1. vacuum-separated HfO2 (011) slab containing 5 cation layers and constructed from the monoclinic structure (space group P21/c), bare: r2SCAN+rVV10 (remark: not checked against measurements) surface excess stress parallel to the cell edge of length 5.09 Å (positive values indicate tension) -0.58 N/m, surface stress ⊥ 5.09 Å cell edge (+ tensile, − compressive) 4.20 N/m, magnitude of the surface stress f_xy (x along the 5.09 Å cell edge) 0.14 N/m